First-principles data

Sc2IrPtIn4 (Amm2), neutral Ir-on-In antisite (12-fold site), 24-atom cell, from the pure elements | vdW-DF-cx (remark: doubtful: it includes the strain energy of another functional's geometry) | defect formation energy 0.66 eV
Ga$_{2}$AlN$_{2}$As (Pm), neutral arsenic self-interstitial, supercell size: 24 atoms, reference: pure elements | r²SCAN | defect formation energy 5.25 eV
Ti$_{2}$PBi (P6$_{3}$/mmc), neutral bismuth on the phosphorus site, supercell size: 32 atoms, reference: pure elements | GGA-PBEsol | defect formation energy 3.44 eV
K$_{2}$NaLiTe$_{2}$ (potassium sodium lithium telluride) (P$\bar{4}$m2), neutral lithium vacancy, supercell size: 48 atoms, reference: pure elements | r²SCAN | defect formation energy 2.58 eV